Simulation summary

Al on Si's site near the interface of nitrided SiO2 on the polar faces of 4H-SiC (Si-face 4H-SiC(0001)/nitrided SiO2 interface 1, 0.5 Å on the 4H-SiC side) was studied in TASK (remark: one site in one model; shallow levels aren't counted), where its charge state stable throughout the bandgap of 4H-SiC equals -1 e.